{"compound": "near-interfacial As vacancy in the HfO2/InAs(001) heterostructure (In-terminated substrate)", "system": "site 5.0 Å inside InAs from interface 1, where the upper (001) face of InAs, terminated by cations, meets HfO2, with 4 In nearest neighbours", "method": "TASK", "remark": "one site in one model; a metastable level in HSE06; the same calculation in HSE06 missed its lab check", "thermodynamic charge-state transition energy (+3/+2) from the valence band top of InAs [eV]": 0.13, "thermodynamic charge-state transition energy (0/-1) from the valence band top of InAs [eV]": 0.35}
{"compound": "diffusion of the pair of substitutional Zr and a vacancy on Si sites along the (114)[1-10] symmetric tilt grain boundary in C11b WSi2", "method": "DFT-PBEsol", "remark": "not checked against measurements; may be too low, as the bulk's cell is small", "migration barrier in the easiest direction minus the bulk's, plus the segregation energy [eV]": -2.47}
{"compound": "diamond cubic Si", "space_group": "Fd-3m", "system": "complex formed by a substitutional selenium dopant and a substitutional platinum dopant, M_tot = 1 μ_B at q = +1, M_tot = 2 μ_B at q = 0", "method": "HISS", "remark": "the spin is unsure; such barriers missed their lab check, and real ones can be far lower", "Marcus barrier height for electron trapping at the defect with charge +1 [eV]": 0.30, "Marcus barrier height for hole trapping at the defect with charge 0 [eV]": 0.90}
{"compound": "cubic Sc2O3", "system": "scandium-site tantalum, at the 24d position, 6 × O at ⟨d⟩ = 2.12 Å", "method": "r²SCAN with HSE06 band edges", "remark": "a charge may not be stable; such peaks were too low in GaN", "photoluminescence peak energy for radiative recombination of a valence-band hole with the defect in charge state +1 [eV]": 3.67}
{"compound": "amorphous In-Ga-Zn-O (In:Ga:Zn = 2:1:3)", "system": "Zn atom (bonded to 4 O; 3.13 Å from the defect) at an O vacancy holding two H (charge +2; as one H on metal and a hydroxyl; the missing O was bonded to 1 Ga and 3 Zn; nearest metals Zn at 1.9 Å, Zn at 2.0 Å, Zn at 2.3 Å, Ga at 3.1 Å and Zn at 3.4 Å)", "method": "DFT (r2SCAN)", "remark": "such values missed their lab check; a learned potential made the glass", "⁶⁷Zn quadrupole coupling C_Q (eQV_zz/h) [MHz]": 15.2, "EFG tensor asymmetry": 0.64}
{"compound": "an Al vacancy near the interface of Si3N4 on the polar faces of Al0.25Ga0.75N", "system": "3.9 Å into the Al0.25Ga0.75N from interface 2, the N face, (000-1), of Al0.25Ga0.75N against Si3N4, at a site bonded to 4 N", "method": "TASK", "remark": "one site in one model; a nearby site is lower; a lower state of another sort isn't counted; the same calculation in HSE06 missed its lab check", "thermodynamic charge-state transition energy (-1/-2) from the valence band top of Al0.25Ga0.75N [eV]": 1.61}
{"compound": "amorphous In-Ga oxide (In:Ga = 1:1)", "system": "Ga atom (bonded to 4 O at 1.82 to 1.86 Å), defect-free, quenched sample 7", "method": "LAK on r²SCAN geometries", "remark": "such values missed their lab check; a learned potential made the glass", "⁷¹Ga quadrupole coupling C_Q (eQV_zz/h) [MHz]": -11.6}
{"compound": "Mo(110) with no preadsorbed species", "system": "band of the symmetric Mo-C stretch of CH2 bonded to C and three Mo (mixed with the skeletal bend at CH2 bonded to C and three Mo; skeletal bend at Mo bonded to C and 10 Mo; one mode per cell) at the reacting site before the step Et* + H* → C2H6 (earlier: C2H6 dissociates at a bond to H), in-plane cell area of 1.1 nm²", "method": "r²SCAN+rVV10", "bond length averaged over the stretching bonds [angstrom]": 2.292, "Cartesian force constant of the bonded pair projected onto the bond axis [eV/Å²]": 4.6, "weight of the assigned motion in the band [%]": 61}
{"compound": "SiO2/GaN structure with polar interfaces", "system": "Si atom (bonded to 3 O at 1.62 to 1.64 Å and 1 Si at 2.37 Å; 1.4 Å from the defect's centre; 3.5 Å into the amorphous SiO2 from the interface at the Ga face (0001) of GaN) at an O vacancy (charge 0; 2.5 Å into the amorphous SiO2 from the interface at the Ga face (0001) of GaN) in a stack", "method": "PBEsol ΔSCF on HSE06 geometries", "remark": "atoms' shifts narrowly missed their lab check; one small model of the interface; the frozen core made Si's shifts 12% too large in test molecules", "silicon 2p binding energy minus its average over the interior of the amorphous SiO2 lacking the defect [eV]": -1.12, "initial-state term of the Si 2p XPS chemical shift, measured from the mean peak position within the amorphous SiO2 layer of the model without the defect [eV]": -0.58, "Si 2p CLS, screening part (ref. mean line inside defect-free a-SiO2) [eV]": -0.54}
{"compound": "GaAl3P4", "space_group": "P-43m", "system": "gallium-site nickel, ordered alloy, under the most favorable growth conditions for the defect, Δμ_Ni = -0.66 eV and Δμ_Ga = -0.74 eV relative to the elemental phases", "method": "r²SCAN with HSE06 band edges", "remark": "an unsure finite-size correction; not checked against measurements", "defect formation energy ΔH_D,q (q = -3, E_F = E_V) [eV]": 7.87}
{"compound": "Si dangling bond (backed by two Si and one O) with added H near the interface of Al-doped HfO2/SiO2 on Si(001)", "system": "top interface SiO2/Si(001), no. 1, 0.6 Å on the Si side", "method": "DFT (r2SCAN)", "remark": "one site in one model; shallow levels aren't counted; a lower structure may be missing", "stable charge q for E_V ≤ E_F ≤ E_C of Si [e]": 0.00}
{"compound": "gaseous TaEtCl3", "system": "name: trichloro(ethyl)tantalum", "method": "G0W0@ωB97X-D3(BJ)//ωB97X-D3(BJ)", "remark": "not checked against measurements", "binding energy of the occupied level numbered 7 from the HOMO, degenerate sets counted once [eV]": 13.0, "binding energy of the occupied level numbered 8 from the HOMO, degenerate sets counted once [eV]": 13.0, "binding energy of the occupied level numbered 9 from the HOMO, degenerate sets counted once [eV]": 13.4, "binding energy of the occupied level numbered 10 from the HOMO, degenerate sets counted once [eV]": 13.4, "binding energy of the occupied level numbered 11 from the HOMO, degenerate sets counted once [eV]": 14.2, "binding energy of the occupied level numbered 12 from the HOMO, degenerate sets counted once [eV]": 15.1}